{"compound": "amorphous multicomponent oxide with In, Ga and Zn cations in a mole ratio of 3:1:1", "system": "O atom (bonded to 3 In and 1 Ga; 2.54 Å from the defect) at an O vacancy holding two H (charge 0; as two H on metals; the missing O was bonded to 4 In; nearest metals In at 2.1 Å, In at 2.2 Å, In at 2.4 Å, In at 2.6 Å and In at 3.8 Å)", "method": "LAK on r²SCAN geometries", "remark": "such values missed their lab check; a learned potential made the glass; the structure isn't a minimum in HSE06", "quadrupole coupling C_Q of ¹⁷O [MHz]": 2.54}
{"compound": "(110)-cut slab of B1-GaN (Fm-3m) with 10 cationic layers and vacuum on both sides", "system": "2 by 2 cell, each surface having taken up 3 H2O for every 50 Å²", "method": "r²SCAN+rVV10", "remark": "not checked against measurements; the film's outer layers changed phase; sensitive to the arrangement of H; the k-mesh can miss a band edge", "electron affinity (from the bulk band edge, mean of both faces) [eV]": 2.71}
{"compound": "Si2N2O (amorphous)", "system": "reaction Si-O + H2S → Si-SH + H-O of one molecule with one Si-O bond, arithmetic mean across 3 typical bonds", "method": "PBE0-D3(BJ) on r²SCAN+rVV10 geometries", "remark": "the same calculation in r2SCAN+rVV10 missed its lab check on reaction energies; a learned potential made the glass; at some sites the attacked bond doesn't fully break", "reaction energy (from the free gas and the empty glass, negative if favourable) [eV]": 2.29}
{"compound": "indium gallium oxide (amorphous, 1 In per 1 Ga)", "system": "O atom (bonded to 2 In and 1 Ga; 2.74 Å from the defect) at an O vacancy with one H 4.3 Å away (charge -1; as H on metal; the missing O was bonded to 1 In and 2 Ga; the metals nearest to the vacant site are Ga at 1.6 Å, Ga at 1.7 Å, In at 1.8 Å, Ga at 2.7 Å and Ga at 4.2 Å)", "method": "r2SCAN meta-GGA", "remark": "not checked against measurements; a learned potential made the glass; metals trap two of the electrons, and in HSE06 such forms are almost never as stable as charge +1; without the cell's charged background, about 0.2 eV higher per unit of positive charge; with the core hole its sign may differ", "initial-state O 1s binding-energy shift (relative to its element's mean in the defect-free film) [eV]": -0.06, "initial-state O 1s binding-energy shift (relative to the same atom without the defect) [eV]": 0.09}
{"compound": "amorphous Ga-Zn oxide (Ga:Zn = 5:1)", "system": "Ga atom (bonded to 4 O at 1.80 to 1.89 Å), defect-free, quenched sample 3", "method": "LAK on r²SCAN geometries", "remark": "such values missed their lab check; a learned potential made the glass", "quadrupole coupling C_Q of ⁷¹Ga [MHz]": -11.0}
{"compound": "the gas-phase dissociative ionization e⁻ + Sn(OEt)4 → Sn(OEt)3 + OEt⁺ (rearranged) + 2 e⁻", "method": "ωB97M-V//ωB97X-D3(BJ)", "remark": "not checked against measurements", "thermochemical threshold energy at 0 K [eV]": 9.45}
{"compound": "the transition state of the gas-phase oxidative addition MoBr4 + CH3OH → MoH(CH3O)Br4", "system": "singlet path", "method": "ωB97X-D3(BJ)", "remark": "spin-contaminated", "O-H distance (breaking bond) [Å]": 1.56, "O-H Mayer bond order (breaking bond)": 0.14, "Mo-O distance (forming bond) [Å]": 2.03, "Mo-O Mayer bond order (forming bond)": 0.76, "Mo-H distance (forming bond) [Å]": 1.64, "Mo-H Mayer bond order (forming bond)": 0.70}
{"compound": "polar orthorhombic hafnium dioxide", "space_group": "Pca21", "system": "C_O–F_O, charge +2, spin 1/2, on the O site with 3 Hf at a mean 2.10 Å and the O site with 3 Hf at a mean 2.10 Å, about C1 symmetry, nucleus: F with 3 Hf at 2.15 to 2.43 Å, part of the defect, 2.76 Å from the atom with the most spin", "method": "HSE06 hybrid DFT", "remark": "the electron may be partly the host's own; in a test radical the isotropic part was over 25% off the all-electron value", "isotropic ¹⁹F hyperfine coupling a [MHz]": 61.6, "axial ¹⁹F hyperfine coupling b (A∥ = a + 2b) [MHz]": 18.2}
{"compound": "Ta", "space_group": "Im-3m", "system": "kink in the step along [001] on the (110) surface, unreconstructed, from the vicinal (10 5 -1) surface with kinks 8.2 Å apart and terraces 7.0 Å wide, mean over the Ta atoms with 10 neighbours within 3.41 Å", "method": "GGA-PBEsol", "outward displacement from the bulk site (normal to the vicinal surface) [Å]": -0.03, "mean change in its bond lengths from the bulk [%]": -1.1, "centre of its occupied d states (relative to the Fermi level) [eV]": -1.62}
{"compound": "hydrogen-terminated silicon (100)-(2×1) with one hydrogen atom at each end of every dimer", "system": "band of the rock of CH3 bonded to N (the 3rd highest in wavenumber of 3 such; 4 modes per cell) at the reacting site after the step Si-H* + HfCp(NMe2)3 → Si-Hf(C5H5)(NMe2)2* + HNMe2, A_cell = 1.2 nm²", "method": "GGA-PBEsol", "remark": "not checked against measurements; the product may have lower forms", "infrared intensity (per cell, field normal to the surface) [km/mol]": 0.2}
{"compound": "SiH2Cl2* → SiHCl2* + H* on CoSi(100) (Co/Si-terminated) with 2.6 nm⁻² of preadsorbed acetylacetonate", "system": "1.56 nm² cell, acac: acetylacetonate", "method": "harmonic transition-state theory on r²SCAN+rVV10//rev-vdW-DF2", "remark": "the same calculation in rev-vdW-DF2 missed its lab check on clean surfaces' barriers; it may split as it lands; the slab's lower magnetic state isn't used", "log10 of the forward rate constant in s⁻¹ (200 °C)": 12.3, "log10 of the forward rate constant in s⁻¹ (300 °C)": 12.2, "log10 of the forward rate constant in s⁻¹ (400 °C)": 12.1}
{"compound": "bilayer of GaSe-type GaInSe2 (Se-Ga-In-Se from the bottom) on GaSe-type GaInSe2 (Se-In-Ga-Se from the bottom) in AbbA AccA stacking", "system": "stacking written from the bottom layer up, anion sites capitalized", "method": "optB86b-vdW", "remark": "not checked against measurements; sensitive to the choice of valence shells", "energy relative to AbbA BaaB stacking [meV per unit cell]": 79.44, "interlayer spacing between the facing atomic planes [Å]": 3.849}
{"compound": "amorphous multicomponent oxide with In, Ga and Zn cations in a mole ratio of 10:1:1", "system": "In atom (bonded to 5 O; 3.63 Å from the defect) at an O vacancy holding one H (charge -1; as H on metal; the missing O was bonded to 4 In; nearest metals In at 2.0 Å, In at 2.0 Å, In at 2.5 Å, In at 2.5 Å and Zn at 3.4 Å)", "method": "HSE06 on r²SCAN geometries", "remark": "such values missed their lab check, which had only other elements; a learned potential made the glass; it may ionize in a larger cell; metals trap two of the electrons, and in HSE06 such forms are almost never as stable as charge +1", "quadrupole coupling C_Q of ¹¹⁵In [MHz]": 111}
{"compound": "β-Ga2O3", "space_group": "C2/m", "system": "W on Ga's site, charge +1, spin 1, on the Ga site with 6 O at a mean 2.00 Å, about C1 symmetry, nucleus: Ga with 6 O at 1.91 to 2.14 Å, 3.16 Å from the atom with the most spin", "method": "PBEsol on HSE06 geometries", "remark": "the isotropic part lacks core polarization", "isotropic ⁶⁹Ga hyperfine coupling a [MHz]": 142, "axial ⁶⁹Ga hyperfine coupling b (A∥ = a + 2b) [MHz]": 1.46}
{"compound": "a-HfF4", "system": "reaction Hf(OCH3)2* + F* + Si(CH3)3(OCH3)(g) → Hf(OCH3)3* + SiF(CH3)3(g) at a top Hf atom (originally bonded to 6 F), A = 1.39 nm² per surface cell", "method": "RPBE//r²SCAN+rVV10", "remark": "not checked against measurements; one site of one small amorphous model", "reaction energy of the ligand's uptake [eV]": -0.10}
{"compound": "monoclinic (P21/c) Hf0.5Zr0.5O2 with La on 6.25% of the cation sites and Ta on 6.25% of the cation sites", "system": "clamped to the polar phase's (001) plane at 0% biaxial strain, in its own lowest orientation, one quasi-random Hf14Zr14La2Ta2O64 cell", "method": "DFT-LDA", "remark": "not checked against measurements", "energy relative to the polar Pca21 film [meV per formula unit]": -19.3}